Computed values

We ran r²SCAN on RbGaCr2O8 in C2/m and found that its shear modulus is 20.5 GPa, its Young's modulus is 50.5 GPa, its Poisson ratio is 0.23, its density is 3.44 g/cm³, its hydrostatic bulk modulus is 24.2 GPa and its universal anisotropy index is 2.0.